Simulation summary

With HSE06, we obtain for Nb on Zr's site next to a vacancy of O in monoclinic ZrO2 in P21/c (charge +2, spin 1/2, on the O site with 3 Zr at a mean 2.09 Å, about C1 symmetry, nucleus: Zr with 7 O at 2.05 to 2.28 Å, 3.4 Å from the atom with the most spin) (remark: hardly checked against measurements for such a metal; the isotropic part is numerically unsure by about 3 MHz; the isotropic part lacks core polarization) a ⁹¹Zr isotropic hyperfine coupling constant of -13.0 MHz.